Formula, Space group, observed, Method, Result
monoclinic Ni5As, #12, -, r2SCAN, net moment 0.31 μB per atom
rhombohedral Y2Ru3Rh, #166, -, r2SCAN, interband ε2 (3 eV) 14; interband ε2 (5 eV) 7.8
orthorhombic Ba6In2Sn, #71, -, r2SCAN, nearest neighbours (In–In) 2.98 Å; nearest neighbours (Ba–In) 3.57 Å; nearest neighbours (Ba–Sn) 3.71 Å
monoclinic NaIn(SeO4)2, #12, -, r2SCAN, field gradient Vzz (Na) -0.95 ×10²¹ V/m²; field gradient's asymmetry (Na) 0.56; quadrupole coupling size (Na) 2.40 MHz; highest NQR line (Na) 1.26 MHz; field gradient Vzz (In) -2.61 ×10²¹ V/m²; field gradient's asymmetry (In) 0.05
beta-CsBiS2, #14, "band gap = 1.43 eV (β, CsSbS2 type)", HSE06, calculated band gap 2.34 eV
orthorhombic CuCrTiS4, #46, -, r2SCAN, quadrupole coupling size (Cr) 4.14 MHz; highest NQR line (Cr) 2.30 MHz; field gradient Vzz (Ti) 1.12 ×10²¹ V/m²; field gradient's asymmetry (Ti) 0.26; quadrupole coupling size (Ti) 6.69 MHz; highest NQR line (Ti) 1.42 MHz
tetragonal YTaFe, #129, -, r2SCAN, "sizes of spin moments (with spin-orbit coupling, Fe) 1.46 μB"
rhombohedral Fr5Rb3H8, #166, -, r²SCAN+rVV10, nearest neighbours (Rb–H) 3.03 Å; nearest neighbours (Fr–H) 3.12 Å
monoclinic MnZrSe3, #11, -, r²SCAN+rVV10, energy of formation -1.27 eV per atom
LiTl2Np3O12, R-3m, -, HSE06, calculated least direct gap 2.60 eV; calculated band gap with spin-orbit coupling 2.16 eV; calculated least direct gap with spin-orbit coupling 2.18 eV
orthorhombic tantalum nickel sulfide, #63, -, r²SCAN+rVV10, colour CIELAB (L*) 68; colour CIELAB (a*) -4; colour CIELAB (b*) 2; colour CIELAB (C*) 4
tetragonal Rh2In2Sn, #127, -, HSE06, calculated band gap 0.00 eV
tetragonal La2Ni2Pt5In, #127, -, r2SCAN, "electrons per atom (filled shells, Pt 5d) 9.0; band centre from the Fermi level (filled shells, Pt 5d) -3.21 eV; electrons per atom (filled shells, In 5s) 1.2; band centre from the Fermi level (filled shells, In 5s) -5.91 eV; electrons per atom (filled shells, In 5p) 2.2; band centre from the Fermi level (filled shells, In 5p) -3.22 eV"
rhombohedral Na2CaMnF6, #146, -, r²SCAN+U, effective density of valence states at 300 K 2.8e+21 per cm³; distance to the next valence band of its spin 0.00 eV
tetragonal SrScPd2Al, #119, -, r2SCAN, energy of formation -0.73 eV per atom
tetragonal V2NiRh, #139, -, r2SCAN, plasma frequency 6.10 eV; rms Fermi velocity 4.42 ×10⁵ m/s; resistivity times mean free path 6.29 ×10⁻¹⁶ Ω m²; lowest plasma frequency 6.05 eV; highest plasma frequency 6.13 eV; resistivity times mean free path along best axis 6.04 ×10⁻¹⁶ Ω m²
BaSr3Te4, Pm-3m, -, r²SCAN shifted to the HSE06 gap + spin-orbit coupling, refractive index at long wavelengths 2.33; electronic permittivity 5.44; refractive index at 589 nm 2.53; onset of direct absorption at 1 per μm 2.68 eV; calculated onset above band gap 0.55 eV; onset of direct absorption at 10 per μm 3.19 eV
triclinic C3H16Cd2N2O14S3, #2, -, r²SCAN+rVV10, elastic constant (C24) 3.9 GPa; elastic constant (C25) -2.0 GPa; elastic constant (C26) -1.9 GPa; elastic constant (C34) 5.5 GPa; elastic constant (C35) -6.3 GPa; elastic constant (C36) -7.9 GPa
orthorhombic CsLuZnS3, #63, -, r²SCAN+rVV10, volume 25.8 Å³ per atom
tetragonal Sr2Ag4Zn3Sn, #115, -, r2SCAN, mean Bader charge (Sr) 1.42 e; mean Bader charge (Ag) -0.64 e; mean Bader charge (Zn) -0.04 e; mean Bader charge (Sn) -0.16 e
CdI2-type rhodium ditelluride, -, -, r²SCAN+rVV10, resistivity times mean free path along worst axis 19.4 ×10⁻¹⁶ Ω m²
Li4PbGeO6, C2, -, r2SCAN, mean electron mass 0.57 electron masses
orthorhombic Nb3CoC, #63, -, r2SCAN, largest spin moment within a sphere 1.35 μB
Pt2VS6, P-1, -, r²SCAN+rVV10, gap slope with pressure -23.4 meV/GPa; calculated gap slope with log volume 0.78 eV; calculated least direct gap slope with log volume 1.17 eV; log moment slope with log volume 0.11; hydrostatic bulk modulus 33.3 GPa